First-principles data

hexagonal Sr(0001) on monoclinic Nb2O5(100) by r2SCAN+rVV10 => shortest distance across the interface 2.35 Å, interface dipole -2.09 eV
cubic LaPd3(100) on SnSe(010) (Cmcm) by r2SCAN+rVV10 (remark: this method failed a lab check: work of separation) => W_sep 1.70 J m⁻²
cubic BeSe(110)/cubic PbSe(110) junction, lattice match 2 by r2SCAN+rVV10 with HSE06 band edges => valence band offset (film relative to the substrate) -1.40 eV, conduction band offset (film relative to the substrate) 1.63 eV
monolayer MoS2 on TiC(100) by r2SCAN+rVV10 with HSE06 band edges (remark: this method failed a lab check: a barrier's change between two contacts, against spectra) => electron Schottky barrier 0.502 eV, hole Schottky barrier 1.58 eV
orthorhombic Sb2Se3(101) on trigonal SrZn2As2(10-11) by r2SCAN+rVV10 => W_sep 0.462 J m⁻², shortest distance across the interface 2.51 Å, interface dipole 1.01 eV
In2Se3-tet on MgPSe3 by r2SCAN+rVV10 => adhesion energy 11.8 meV/Å^2, interface spacing 3.61 Å, interface dipole 0.0291 eV
fcc Cu(100) on tetragonal Ag2BaGeS4(001) by r2SCAN+rVV10 (remark: this method failed a lab check: work of separation) => W_sep 1.18 J m⁻²
cubic RbCl(100) on monoclinic SrGa4O7(001), lattice match 2 by r2SCAN+rVV10 => W_sep 0.403 J m⁻², shortest distance across the interface 2.31 Å, interface dipole -1.35 eV
monoclinic Ta2O5(100) with a hexagonal YCu5(10-10) overlayer by r2SCAN+rVV10 with HSE06 band edges (remark: this method failed a lab check: a barrier's change between two metals on one substrate) => electron Schottky barrier 0.374 eV, hole Schottky barrier 4.31 eV
P63/mmc WSe2(0001) on Fd-3m Ag2MoO4(111) by r2SCAN+rVV10 with HSE06 band edges => valence band offset (film relative to the substrate) 0.0549 eV, conduction band offset (film relative to the substrate) -2.03 eV
orthorhombic BeSiN2(010)/hexagonal AlN(10-10) junction by r2SCAN+rVV10 with HSE06 band edges => valence band offset (film relative to the substrate) 0.00908 eV, conduction band offset (film relative to the substrate) 0.867 eV
TaN(10-11) (P-62m) on orthorhombic CaZrO3(100) by r2SCAN+rVV10 (remark: this method failed a lab check: work of separation) => W_sep 2.21 J m⁻²
face-centered cubic Pt(111) on monoclinic Ir4Si5(100) by r2SCAN+rVV10 => W_sep 3.63 J m⁻², shortest distance across the interface 2.28 Å, ΔΦ (film relative to the substrate) 1.06 eV
orthorhombic Si2CN4(100)/rhombohedral GeTe(11-20) junction by r2SCAN+rVV10 with HSE06 band edges => valence band offset (film relative to the substrate) -2.12 eV, conduction band offset (film relative to the substrate) 2.94 eV
orthorhombic Rb2ZnCl4(001) with a tetragonal TiAl(001) overlayer by r2SCAN+rVV10 with HSE06 band edges (remark: this method failed a lab check: a barrier's change between two metals on one substrate) => electron Schottky barrier 0.713 eV, hole Schottky barrier 5.25 eV
Ni(111) on CaCO3(10−14) by r2SCAN+rVV10 => equilibrium interface separation deq 2.20 Å
Fm-3m Yb(110) on Fm-3m BaO(100), fit 2 by r2SCAN+rVV10 with HSE06 band edges (remark: this method failed a lab check: a barrier's change between two metals on one substrate) => electron Schottky barrier -0.0119 eV, hole Schottky barrier 3.24 eV
Pnma CaTiO3(010) on P21/m HfS3(001) by r2SCAN+rVV10 with HSE06 band edges => valence band offset (film relative to the substrate) -0.605 eV, conduction band offset (film relative to the substrate) 1.38 eV
tetragonal CuAlSe2(101) with a body-centered cubic Na(110) overlayer by r2SCAN+rVV10 with HSE06 band edges (remark: this method failed a lab check: a barrier's change between two metals on one substrate) => electron Schottky barrier 0.481 eV, hole Schottky barrier 1.83 eV
rhombohedral GeTe(11-20)/t-ZrO2(001) junction by r2SCAN+rVV10 with HSE06 band edges => valence band offset (film relative to the substrate) 4.26 eV, conduction band offset (film relative to the substrate) -0.729 eV
monoclinic XeF4(100) on tetragonal MgF2(101) by r2SCAN+rVV10 => W_sep 0.595 J m⁻², shortest distance across the interface 2.07 Å, interface dipole -0.206 eV
La0.5Bi0.5Sc0.5Y0.5O3/SrHfO3 heterojunction, pseudomorphic on SrHfO3(001) by a dielectric-dependent hybrid + spin-orbit coupling => valence band offset (first layer relative to the second layer) 1.09 eV, calculated bandgap of the first layer 3.95 eV, calculated bandgap of the second layer 6.44 eV
R-3c GaF3(01-12) on P4/ncc Sr3SiO5(110) by r2SCAN+rVV10 with HSE06 band edges => valence band offset (film relative to the substrate) -4.67 eV, conduction band offset (film relative to the substrate) -2.52 eV
tetragonal BaNb4O6(001) on hexagonal WC(11-20), lattice match 3 by r2SCAN+rVV10 => W_sep 2.04 J m⁻², shortest distance across the interface 2.10 Å, ΔΦ (film relative to the substrate) -1.78 eV